Computed values

Cs$_{2}$LuGaO$_{4}$ (space group P1, triclinic) | r2SCANh | formation energy: -2.42 eV/atom
CsCl-type LiAg, spin-orbit: if heavy | phonons alone in r2SCAN, at 300 K | phonon-limited resistivity at 300 K in r2SCAN, with any correction for spin-orbit coupling: 7.64 μΩ cm | mean free path of electrons at 300 K in r2SCAN, with any correction for spin-orbit coupling: 14.2 nm